Calculated properties

With r²SCAN+rVV10, we obtain for Ba2CeThS6 [P2_1/c] a mean Bader basin volume (Ba) of 27.6 Å³, a mean Bader basin volume (Ce) of 18.2 Å³, a mean Bader basin volume (Th) of 20.6 Å³ and a mean Bader basin volume (S) of 32.5 Å³.
Calculations on Zr6Pd5Cu [P-1] with DFT-r2SCAN yield a mean Bader basin volume (Zr) of 15.1 Å³, a mean Bader basin volume (Pd) of 22.5 Å³ and a mean Bader basin volume (Cu) of 18.6 Å³.
Calculations on Mg3Al4 [R-3m] with DFT-r2SCAN yield a mean Bader basin volume (Mg) of 7.1 Å³ and a mean Bader basin volume (Al) of 28.4 Å³.
Calculations on Y4N2S [C2/m] with DFT-r2SCAN yield a mean Bader basin volume (Y) of 18.0 Å³, a mean Bader basin volume (N) of 17.1 Å³ and a mean Bader basin volume (S) of 26.4 Å³.